Within LDA, WMoS₃Se (P3m1) (at 2 GPa) is found to have a mean atomic volume of 17 Å3/atom. SnGe₃ (P3m1) was studied in GFN1-xTB (tight binding), where its mean atomic volume equals 26 Å3/atom. RuCu (P4mm) was studied in r²SCAN+SOC, where its mean atomic volume equals 13 Å3/atom. SnGe₂SeTe₂ (P3m1) was studied in LDA, where its mean atomic volume equals 26 Å3/atom.